Calculated properties

orthorhombic (Pca2_1) ZrO2(001) ferroelectric capacitor with Mo(110) electrodes at zero bias, 8 cation planes thick, bcc Mo strained to fit the film, abrupt single-domain model, polarization counted from cubic fluorite, with 1/2 O removed and 1/2 N added for each outermost cation at its top interface, polarized away from the top interface, at the interface that the polarization points away from by r2SCAN+rVV10 (remark: not checked against measurements) => areal density of contacts from the film's O to the electrode's Mo 8.8 per nm², shortest length of contacts from the film's O to the electrode's Mo 2.07 Å, mean length of contacts from the film's O to the electrode's Mo 2.16 Å, areal density of contacts from the film's N to the electrode's Mo 11.3 per nm², shortest length of contacts from the film's N to the electrode's Mo 2.07 Å, mean length of contacts from the film's N to the electrode's Mo 2.13 Å
the reaction CH2NCH* → CH2NC* + H* on Al/Cu-terminated η2-CuAl(001) (axes b < c < a) by rev-vdW-DF2 (remark: this method missed its lab check) => activation barrier from the adsorbed reactant 1.53 eV
a-Ga2O3, Ga atom (with a share of the trapped electrons; neighbours O at 1.89, 1.91 and 2.00 Å; nearest metal Ga at 2.54 Å; 1.4 Å from the defect) at an O vacancy (charge 0; the missing O was bonded to 3 Ga; nearest metals Ga at 1.4 Å, Ga at 1.7 Å, Ga at 2.3 Å, Ga at 3.0 Å and Ga at 3.6 Å) by DFT-r2SCAN (remark: not checked against measurements; a learned potential made the glass; with the core hole its sign may differ) => initial-state Ga 1s binding-energy shift (relative to its element's mean in the defect-free film) -0.12 eV, initial-state Ga 1s binding-energy shift (relative to the same atom without the defect) -0.01 eV
wurtzite GaN in P63mc, B on Ga's site next to a vacancy of N, net spin 1 μB at charge +2 and 0 μB at charge +1, in a metastable form at charge +1 by DFT-r2SCAN (remark: one charge is never the lowest (negative U); this method missed its lab check) => transition level above valence band (+2/+1) 0.14 eV, transition level below conduction band (+2/+1) 2.23 eV
a-InGaZnO (In:Ga:Zn = 2:3:1), Ga atom (neighbours O at 1.79, 1.81 and 1.90 Å; H at 1.69 Å; nearest metal Ga at 3.11 Å; 1.69 Å from the defect) at an O vacancy holding two H (charge +2; as one H on metal and a hydroxyl; the missing O was bonded to 2 In and 1 Ga; nearest metals Ga at 1.8 Å, In at 2.1 Å, In at 2.5 Å, Ga at 2.9 Å and Zn at 3.1 Å) by r2SCAN ΔSCF (remark: not checked against measurements; a learned potential made the glass; without the cell's charged background, about 0.2 eV higher per unit of positive charge) => core-level Ga 2p binding-energy shift (relative to its element's mean in the defect-free film) 0.56 eV
amorphous oxide of In and Zn in the atomic ratio 1:1, O atom (bonded to 2 In and 2 Zn; 3.81 Å from the defect) (the higher in coupling of 2 such) at interstitial H (charge -1; as a hydroxyl; nearest metals In at 2.6 Å, In at 2.7 Å, In at 3.2 Å, In at 3.2 Å and In at 3.4 Å) by HSE06 on r2SCAN geometries (remark: such values missed their lab check; a learned potential made the glass; it may ionize in a larger cell; metals trap two of the electrons, and in HSE06 such forms are almost never as stable as charge +1) => quadrupole coupling C_Q of ¹⁷O 3.18 MHz
2H-stacked WSe2 (P63/mmc) in which bromine substitutes for 1% of the selenium atoms (impurity density 3.2×10²⁰ cm⁻³), bulk layered structure, periodically repeated neutral impurities, r2SCAN+rVV10 lattice of the pure host, spin-orbit coupling not included by r2SCAN on r2SCAN+rVV10 geometries (remark: the same calculation in HSE06 missed its lab check) => calculated change in the band gap on doping (between the host-like band edges) -0.036 eV
NaCl-type AlN with 4.17% Mg and 4.17% Ge substitution on the cation sublattice, relaxed lattice parameters and positions (zero stress), one Al44Mg2Ge2N48 SQS, no configurational averaging by DFT-PBEsol (remark: not checked against measurements) => lattice constant a 4.062 Å